the Ca + Ca system (two neutral atoms in free space) (lowest electronic state found, head-on collision, vs. center-of-mass energy) was studied in scalar-relativistic CCSD(T) (remark: not checked against measurements; less sure, as one determinant describes the pair poorly), where its minimum approach distance at an energy of 1 eV equals 3.001 Å and its minimum approach distance at an energy of 10 eV equals 1.728 Å.
an isolated pair of neutral Na and Pt atoms (lowest electronic state found, head-on collision, by centre-of-mass energy) was studied in scalar-relativistic MP2 (remark: not checked against measurements; lacks spin-orbit coupling, which matters here), where its minimum approach distance at an energy of 1 eV equals 1.830 Å, its minimum approach distance at an energy of 3 eV equals 1.704 Å, its minimum approach distance at an energy of 10 eV equals 1.485 Å, its minimum approach distance at an energy of 30 eV equals 1.260 Å and its minimum approach distance at an energy of 100 eV equals 1.000 Å.
an isolated pair of neutral H and Ga atoms (lowest electronic state found, head-on collision, by centre-of-mass energy) was studied in scalar-relativistic PBE0 (remark: not checked against measurements), where its minimum approach distance at an energy of 1000 eV equals 0.1628 Å and its minimum approach distance at an energy of 3000 eV equals 0.0828 Å.
an isolated K⁰–Tc⁰ atom pair (lowest electronic state found, head-on collision, vs. center-of-mass energy) was studied in scalar-relativistic Hartree-Fock (remark: not checked against measurements), where its minimum approach distance at an energy of 3 eV equals 2.212 Å, its minimum approach distance at an energy of 10 eV equals 1.727 Å, its minimum approach distance at an energy of 30 eV equals 1.384 Å, its minimum approach distance at an energy of 100 eV equals 1.056 Å, its minimum approach distance at an energy of 300 eV equals 0.811 Å and its minimum approach distance at an energy of 1000 eV equals 0.569 Å.
an isolated H⁰–K⁰ atom pair (lowest electronic state found, head-on collision, vs. center-of-mass energy) was studied in scalar-relativistic LDA (remark: not checked against measurements), where its minimum approach distance at an energy of 1000 eV equals 0.1303 Å and its minimum approach distance at an energy of 3000 eV equals 0.0615 Å.
an isolated Au⁰–Bi⁰ atom pair (lowest electronic state found, head-on collision, vs. center-of-mass energy) was studied in scalar-relativistic LDA (remark: not checked against measurements), where its minimum approach distance at an energy of 300 eV equals 1.067 Å, its minimum approach distance at an energy of 1000 eV equals 0.811 Å and its minimum approach distance at an energy of 3000 eV equals 0.607 Å.
an isolated pair of neutral I and Ba atoms (lowest electronic state found, head-on collision, by centre-of-mass energy) was studied in scalar-relativistic r2SCAN (remark: not checked against measurements), where its minimum approach distance at an energy of 1000 eV equals 0.752 Å and its minimum approach distance at an energy of 3000 eV equals 0.538 Å.
an isolated pair of neutral K and Zn atoms (lowest electronic state found, head-on collision, by centre-of-mass energy) was studied in scalar-relativistic r2SCAN (remark: not checked against measurements), where its minimum approach distance at an energy of 1 eV equals 2.453 Å, its minimum approach distance at an energy of 3 eV equals 2.028 Å, its minimum approach distance at an energy of 10 eV equals 1.584 Å, its minimum approach distance at an energy of 30 eV equals 1.265 Å, its minimum approach distance at an energy of 100 eV equals 0.960 Å and its minimum approach distance at an energy of 300 eV equals 0.717 Å.